## ordered GaAs₀.₂₅P₀.₂₅Sb₀.₅ [I4̄]
SCAN results
remark: doubtful: it includes the strain energy of another functional's geometry
energy relative to the composition-weighted average of Ga₂AsSb and Ga₂PSb in their I4̄2d forms: 1.139 meV atom⁻¹